{"compound": "substrate-free Hf0.5Zr0.5O2 film 8 cation layers thick, cut parallel to the (-101) plane of the monoclinic P21/c crystal", "system": "hafnium planes alternating with zirconium planes, each surface carrying 1 NH in place of 1 O per 35 Å² cell", "method": "r2SCAN+rVV10", "remark": "not checked against measurements; sensitive to the arrangement of H; the k-mesh can miss a band edge", "mean electron affinity χ of the two faces, referenced to the bulk conduction band minimum [eV]": 2.08}
{"compound": "substrate-free ZrO2 film 8 cation layers thick, cut parallel to the (110) plane of the monoclinic P21/c crystal", "system": "NH groups replacing surface oxygen one for one, 3 per 39 Å² on each face", "method": "HSE06 on r2SCAN+rVV10 geometries", "remark": "not checked against measurements; sensitive to the arrangement of H; the k-mesh can miss a band edge", "mean electron affinity χ of the two faces, referenced to the bulk conduction band minimum [eV]": 0.80}
{"compound": "substrate-free HfO2 film 6 cation layers thick, cut parallel to the (100) plane of the monoclinic P21/c crystal", "system": "each face with 1 extra O in peroxide form per 27 Å² surface cell", "method": "one-shot HSE06 on r2SCAN+rVV10 orbitals and geometries", "remark": "not checked against measurements; the k-mesh can miss a band edge", "depth of the bulk conduction band minimum below the higher of the two surface vacuum levels [eV]": 4.03, "depth of the bulk conduction band minimum below vacuum on the lower-vacuum-level side [eV]": 3.11}